{"compound": "GaAl2InBP5", "space_group": "Cm, No. 8", "method": "GGA-PBEsol", "mixing energy relative to InGa3BP5 and InAl3BP5 in the R3m structure [meV/atom]": 2.992}